Calculated properties

Sc2Ge2O5 (P-3m1) by r²SCAN+rVV10 => calculated minimum direct energy gap 1.122 eV
InGaAsSb (R3m), +3% biaxial strain in the (0001) plane, other dimensions held by DFT-LDA => density of states within about 0.2 eV of the Fermi energy 0.108 states/eV per atom, average in-plane stress (tensile positive) 3.215 GPa